GGA-PBEsol predicts that AlTc<sub>3</sub>Mo<sub>2</sub>W (P4/mmm, No. 123) has a ΔH<sub>f</sub> of -0.14 eV per atom.

r²SCAN gives Tl<sub>4</sub>Te<sub>3</sub>O<sub>9</sub> (P3<sub>1</sub>, No. 144) a ΔH<sub>f</sub> of -0.97 eV per atom.

HSEsol predicts that AgSi2As3 (Cmc21) has a ΔH<sub>f</sub> of -0.05 eV per atom.

r2SCAN+rVV10 predicts that TaAu<sub>3</sub>Se<sub>4</sub> (P-43m, No. 215) has a ΔH<sub>f</sub> of -0.29 eV per atom.

r²SCAN predicts that Nb<sub>3</sub>YO<sub>6</sub> (P-62m, No. 189) has a ΔH<sub>f</sub> of -2.99 eV per atom.

r2SCAN+U gives NiK<sub>2</sub>O<sub>2</sub> (Immm, No. 71) a ΔH<sub>f</sub> of -1.26 eV per atom.

r²SCAN predicts that ZnGeTeO<sub>6</sub> (P312, No. 149) has a ΔH<sub>f</sub> of -1.45 eV per atom.

r2SCAN+rVV10 gives BiAg<sub>4</sub>Li<sub>8</sub>Sb<sub>3</sub> (P-43m, No. 215) a ΔH<sub>f</sub> of -0.46 eV per atom.

GGA-PBEsol predicts that Pd<sub>4</sub>Ba<sub>5</sub>S (P4<sub>2</sub>/mmc, No. 131) has a ΔH<sub>f</sub> of -0.81 eV per atom.

r²SCAN gives Be<sub>2</sub>Ti<sub>5</sub>B<sub>8</sub> (P2/m, No. 10) a ΔH<sub>f</sub> of -0.92 eV per atom.

r²SCAN predicts that AuCu3-type Pd<sub>3</sub>Mg has a ΔH<sub>f</sub> of -0.47 eV per atom.

r2SCAN+U predicts that V<sub>3</sub>Sr<sub>2</sub>O<sub>9</sub> (Cc, No. 9) has a ΔH<sub>f</sub> of -2.85 eV per atom.

HSE gives Ga6O (R-3m) (no spin) a ΔH<sub>f</sub> of -0.34 eV per atom.

HSE06+D3 gives BiTlTeSe (R3m, No. 160) a ΔH<sub>f</sub> of -0.39 eV per atom.

r2SCAN+U gives Ni<sub>2</sub>SeO<sub>3</sub>F<sub>2</sub> (Pnma, No. 62) a ΔH<sub>f</sub> of -1.58 eV per atom.

r2SCAN+rVV10 gives ZnSi7As2 (I-4m2) a ΔH<sub>f</sub> of -0.08 eV per atom.

r²SCAN predicts that Ni<sub>2</sub>Fe (Pnma, No. 62) has a ΔH<sub>f</sub> of -0.10 eV per atom.

r²SCAN gives TaZr<sub>3</sub>N<sub>4</sub> (R-3m, No. 166) a ΔH<sub>f</sub> of -1.71 eV per atom.

Experiment gives MoB2 (phase not stated) a formation enthalpy of -23 kcal/mol (298 K). r²SCAN predicts that MoB<sub>2</sub> (R-3m, No. 166) has a ΔH<sub>f</sub> of -0.39 eV per atom.

r2SCAN+rVV10 gives CsHfO2F (P4/mmm) a ΔH<sub>f</sub> of -3.25 eV per atom.

rev-vdW-DF2 predicts that AlGeSe<sub>3</sub> (R-3, No. 148) has a ΔH<sub>f</sub> of -0.55 eV per atom.

r2SCAN+U predicts that MgMnGe3O8 (P63mc) has a ΔH<sub>f</sub> of -2.09 eV per atom.

r²SCAN predicts that LiAl3SiSb2 (P3m1) has a ΔH<sub>f</sub> of -0.24 eV per atom.

Experiment gives FeSi (P213) a formation enthalpy of -80.6 kJ/mol (298 K). r²SCAN predicts that epsilon-FeSi (P2<sub>1</sub>3, No. 198) has a ΔH<sub>f</sub> of -0.28 eV per atom.

r²SCAN gives AlMo<sub>3</sub>Ge<sub>3</sub>Si<sub>2</sub> (C2, No. 5) a ΔH<sub>f</sub> of -0.25 eV per atom.

HSE gives Cu2Ti3Nb2O12 (P-1) a ΔH<sub>f</sub> of -2.57 eV per atom.

r2SCAN+U gives NiBi<sub>2</sub>O<sub>6</sub> (Pbcn, No. 60) a ΔH<sub>f</sub> of -1.05 eV per atom.

Experimentally, GeS (orthorhombic, Pnma) has a formation enthalpy of -69 kJ/mol. r2SCAN+D4 predicts that GeS (Cmcm, No. 63) has a ΔH<sub>f</sub> of -0.27 eV per atom.

r²SCAN predicts that Al<sub>4</sub>AuLaGe<sub>2</sub> (R-3m, No. 166) has a ΔH<sub>f</sub> of -0.55 eV per atom.

r²SCAN gives CrB-type YCo (Cmcm) a ΔH<sub>f</sub> of -0.10 eV per atom.

r2SCAN+D4 predicts that GaNbSi (I4<sub>1</sub>/amd, No. 141) has a ΔH<sub>f</sub> of -0.51 eV per atom.

r2SCANh predicts that Ta<sub>4</sub>AlSc<sub>3</sub>O<sub>16</sub> (P-1, No. 2) has a ΔH<sub>f</sub> of -3.38 eV per atom.